Simulation summary

formula & case & method & remark & Arrhenius activation energy of the reaction from the adsorbed state (250 °C) [eV] & log10 of the rate constant of the reaction from the adsorbed state in s⁻¹ (250 °C) & log10 of the reverse rate constant in s⁻¹ (250 °C) & log10 of the reaction probability per collision (250 °C) \\
\hline
amorphous SiO2 with 4.1 OH per nm² & reaction O-H* + CoCp2 → O-Co(C5H5)* + CpH (CoCp2 = bis(cyclopentadienyl)cobalt) at a full inhibitor layer of acetic acid (bound by AcOH + OH* → C2H3O2* + H2O; 3.4 per nm²), 1.45 nm² cell, gas at 10 Pa & transition-state theory on rev-vdW-DF2//r²SCAN+rVV10 & not checked against measurements; an unconfirmed saddle; one patch of a glass that a learned potential made; the slab has a lower form; with estimated vibrations & 1.37 & -2.3 & 12.4 & -14.4 \\